Q: What does RPBE//rev-vdW-DF2 give for SiHCl2 adsorbed on the PF3-precovered (4.3 nm⁻²), Co/Si-terminated CoSi(100) surface (cell cross-section 1.17 nm^2) (remark: the same calculation in rev-vdW-DF2 missed its lab check on clean surfaces)?
A: The formation energy referenced to gas-phase HCl, SiH4 and H2 is -0.71 eV and the ΔΔE_ads vs. clean surface (positive = weaker binding) is 1.30 eV.

Q: What does rev-vdW-DF2 give for Hf(HCl)CpNCl adsorbed on Hf/N-terminated HfN(100) (remark: this method missed its lab check; some starts fell apart, so it may be short-lived)?
A: The E_form (ref. Hf(s), CH4(g), HCl(g), NH3(g), H2(g)) is 0.95 eV.